DFT results

r²SCAN predicts that hexagonal Na<sub>2</sub>O<sub>2</sub> (#189) (remark: signs depend on the cell's orientation) has an ions' part of the Pockels coefficient (r11) of 0.29 pm/V.
r2SCAN and r2SCAN+rVV10 gives AgCu2TaSe4 (P-42m) (remark: signs depend on the cell's orientation) an ions' part of the Pockels coefficient (r41) of -0.23 pm/V and an ions' part of the Pockels coefficient (r63) of -0.21 pm/V.
r²SCAN predicts that hexagonal ZnS (#186) (remark: signs depend on the cell's orientation) has an ions' part of the Pockels coefficient (r33) of -0.52 pm/V, an ions' part of the Pockels coefficient (r51) of 0.27 pm/V and an ions' part of the Pockels coefficient (r13) of 0.27 pm/V.
r²SCAN predicts that Y3CuGeS7 (P63) (remark: signs depend on the cell's orientation) has an ions' part of the Pockels coefficient (r33) of 0.76 pm/V, an ions' part of the Pockels coefficient (r13) of -1.07 pm/V, an ions' part of the Pockels coefficient (r51) of -0.31 pm/V and an ions' part of the Pockels coefficient (r41) of -0.04 pm/V.
r²SCAN gives LuCuS2 (P3m1) (remark: signs depend on the cell's orientation) an ions' part of the Pockels coefficient (r33) of -0.12 pm/V, an ions' part of the Pockels coefficient (r22) of -1.21 pm/V, an ions' part of the Pockels coefficient (r51) of 0.96 pm/V and an ions' part of the Pockels coefficient (r13) of 0.50 pm/V.
r²SCAN predicts that monoclinic V<sub>2</sub>TiBi<sub>6</sub>O<sub>16</sub> (#5) (remark: signs depend on the cell's orientation) has an ions' part of the Pockels coefficient (r32) of 4.92 pm/V, an ions' part of the Pockels coefficient (r43) of 4.81 pm/V, an ions' part of the Pockels coefficient (r61) of 3.15 pm/V, an ions' part of the Pockels coefficient (r22) of 2.14 pm/V, an ions' part of the Pockels coefficient (r63) of 2.49 pm/V and an ions' part of the Pockels coefficient (r12) of -2.00 pm/V.
r2SCAN and r2SCAN+rVV10 predicts that orthorhombic Te<sub>2</sub>SO<sub>7</sub> (#31) (remark: signs depend on the cell's orientation) has an ions' part of the Pockels coefficient (r33) of 7.15 pm/V, an ions' part of the Pockels coefficient (r51) of 6.23 pm/V, an ions' part of the Pockels coefficient (r13) of 2.12 pm/V, an ions' part of the Pockels coefficient (r23) of -0.08 pm/V and an ions' part of the Pockels coefficient (r42) of 0.50 pm/V.
r²SCAN gives NaLiB4O7 (Fdd2) (remark: signs depend on the cell's orientation) an ions' part of the Pockels coefficient (r23) of 0.69 pm/V, an ions' part of the Pockels coefficient (r51) of 0.44 pm/V, an ions' part of the Pockels coefficient (r42) of 0.50 pm/V, an ions' part of the Pockels coefficient (r33) of -0.05 pm/V and an ions' part of the Pockels coefficient (r13) of 0.12 pm/V.
r2SCAN and r2SCAN+rVV10 predicts that Cd2TeSe (P-4m2) (remark: signs depend on the cell's orientation) has an ions' part of the Pockels coefficient (r51) of -0.65 pm/V and an ions' part of the Pockels coefficient (r13) of -0.53 pm/V.
r²SCAN gives rhombohedral KBrO<sub>3</sub> (#160) (remark: signs depend on the cell's orientation) an ions' part of the Pockels coefficient (r33) of -1.94 pm/V, an ions' part of the Pockels coefficient (r51) of -0.85 pm/V, an ions' part of the Pockels coefficient (r13) of -0.65 pm/V and an ions' part of the Pockels coefficient (r22) of 0.10 pm/V.
r²SCAN predicts that sulvanite NbCu<sub>3</sub>Se<sub>4</sub> (#215) (remark: signs depend on the cell's orientation) has an ions' part of the Pockels coefficient (r41) of -0.12 pm/V.
r2SCAN and r2SCAN+rVV10 gives BaTeS2 (Imm2) (remark: signs depend on the cell's orientation) an ions' part of the Pockels coefficient (r51) of 4.72 pm/V, an ions' part of the Pockels coefficient (r33) of 0.19 pm/V, an ions' part of the Pockels coefficient (r42) of 1.86 pm/V, an ions' part of the Pockels coefficient (r13) of 1.92 pm/V and an ions' part of the Pockels coefficient (r23) of 0.53 pm/V.